DFT results

Formula	Space group	Theory	Calculated smallest direct gap [eV]
AuO	#14	r²SCAN+D3(BJ)	0.685
InSe3	#1	PBEsol+D3(BJ)	0.677